[rev-vdW-DF2] the reaction Ti(NH)I4* + H* → Ti(NH)I3* + HI* on N/Ti-terminated TiN(100) (remark: this method puts whole depositions too far uphill): reaction energy (each species adsorbed separately) = 0.13 eV
[r2SCAN+rVV10//rev-vdW-DF2] cyclo[CH(SiI)CHCHCHCH]* → cyclo[CH(Si)CHCHCHCH]* + I* on Si-terminated RhSi(011) (MnP type, b < a < c) (remark: the same calculation in rev-vdW-DF2 missed its lab check; the saddle has no imaginary mode on a rigid slab): activation barrier from the adsorbed reactant = 0.50 eV
[DFT-r2SCAN] trigonal Ni2Al3 [P-3m1], C interstitial defect (C_i), ground-state configuration, C adjacent to 1 Ni and 4 Al: vibrational energy ħω of C in the fixed host (lowest of three modes) = 65 meV, vibrational energy ħω of C in the fixed host (middle of three modes) = 68 meV, vibrational energy ħω of C in the fixed host (highest of three modes) = 80 meV
[B3LYP-D4/C-PCM with no outer waters] aqueous-phase [Mg(NH3)(H2O)5]2+, singlet with an octahedral ligand arrangement: bond length from Mg to ammonia = 2.158 Å, shortest bond length from Mg to water = 2.093 Å, longest bond length from Mg to water = 2.101 Å
[HSE06+rVV10 on r2SCAN+rVV10 geometries] single Ti atom on Se-deficient freestanding monolayer InSe, one Se atom removed from the top surface (remark: the same calculation in r2SCAN+rVV10 missed its lab check; a lower state that displaces an atom of the sheet isn't counted): binding energy (at its deepest site, against the free atom, positive if bound) = 3.95 eV, energy relative to an adatom on the pristine sheet (at its deepest site) = -2.47 eV
[transition-state theory on r2SCAN+rVV10] otherwise H-covered Si(001)-2×1 with rebonded SB steps, reaction GeH4(g) → GeH3* + H* (dissociative adsorption) at two neighbouring rebonded atoms at a step's foot (bare Ge and bare Ge), 4.73 nm² cell (remark: this method missed its lab check on barriers): log10 of the rate of crossing the barrier in s⁻¹ (from the gas at 1 Torr, per free site, 400 °C) = 3.9, log10 of the rate of crossing the barrier in s⁻¹ (from the gas at 1 Torr, per free site, 600 °C) = 3.8, log10 of the rate of crossing the barrier in s⁻¹ (from the gas at 1 Torr, per free site, 800 °C) = 3.7, log10 of the rate of crossing the barrier in s⁻¹ (from the gas at 1 Torr, per free site, 1000 °C) = 3.7, log10 of the rate constant of crossing the barrier in s⁻¹ (from the adsorbed state, 400 °C) = 11.2, log10 of the rate constant of crossing the barrier in s⁻¹ (from the adsorbed state, 600 °C) = 11.4
[DFT-PBEsol] Ge:Hf0.5Zr0.5O2 in the antipolar Pbca phase, 6.25 cation% Ge, coherent with the (111) plane of the polar phase at -2% biaxial strain, in its own most stable orientation, one SQS supercell (Hf15Zr15Ge2O64) (remark: not checked against measurements): energy relative to the polar Pca21 film = -10.9 meV per formula unit
[LAK on r2SCAN geometries] amorphous oxide with a metal composition of In:Ga:Zn = 1:3:6, Zn atom (neighbours O at 1.84, 1.90 and 1.98 Å; nearest metal Ga at 2.68 Å; 2.21 Å from the defect) at an O vacancy (charge +1; the missing O was bonded to 2 Ga and 2 Zn; nearest metals Ga at 1.8 Å, Zn at 2.2 Å, Zn at 2.4 Å, Ga at 3.0 Å and Zn at 3.1 Å) (remark: not checked against measurements; a learned potential made the glass; it may ionize in a larger cell; the isotropic part lacks core polarization; this form is never the stable one in HSE06): isotropic ⁶⁷Zn hyperfine coupling = 12.1 MHz, principal ⁶⁷Zn hyperfine value (smallest in size) = 5.9 MHz, principal ⁶⁷Zn hyperfine value (middle in size) = 8.0 MHz, principal ⁶⁷Zn hyperfine value (largest in size) = 22.4 MHz